Simulation summary

With DFT (PBE), we obtain for monoclinic CuS (space group No. 12) a ρ_calc of 4.91 g/cm³, an energy relative to competing phases of 92 meV/atom, an atomization energy per atom of 3.40 eV/atom and a density of states at the Fermi level of 0.34 per eV per atom. As measured, CuS (P63/mmc) has a cohesive energy of 670.2 kJ/mol (298.15 K, atomisation enthalpy at 298 K). As measured, CuS (covellite, P63/mmc) has a density of 4.7 g/cm³ (specific gravity of mineral). Calculations on CsAs2F7 (space group P-1) with DFT (r2SCAN) yield a ρ_calc of 3.56 g/cm³ and an atomization energy per atom of 3.71 eV/atom. With DFT (r2SCAN), we obtain for TiVN2 (space group I41/amd) (no spin) a ρ_calc of 5.82 g/cm³, an atomization energy per atom of 6.28 eV/atom and a density of states at the Fermi level of 0.65 per eV per atom. With DFT (r2SCAN), we obtain for cubic K₂PtBr₆ (space group No. 225) a ρ_calc of 4.47 g/cm³, an energy relative to competing phases of -86 meV/atom and an atomization energy per atom of 2.86 eV/atom. When it is measured, the density is 4.66 g/cm³. Calculations on tetragonal ThI₃Br (space group No. 76) with r²SCAN+rVV10 yield a ρ_calc of 6.17 g/cm³, an energy relative to competing phases of 15 meV/atom and an atomization energy per atom of 3.97 eV/atom. With DFT (PBE), we obtain for tetragonal Ta₂Os₅IrB (space group No. 129) a ρ_calc of 19.60 g/cm³, an energy relative to competing phases of 18 meV/atom, an atomization energy per atom of 8.31 eV/atom and a density of states at the Fermi level of 0.59 per eV per atom. With r²SCAN+rVV10, we obtain for monoclinic Na₃LaI₆ (space group No. 5) a ρ_calc of 4.13 g/cm³, an energy relative to competing phases of 33 meV/atom and an atomization energy per atom of 3.19 eV/atom. With r²SCAN+U, we obtain for trigonal AgVF₆ (space group No. 149) a ρ_calc of 3.98 g/cm³ and an energy relative to competing phases of -48 meV/atom.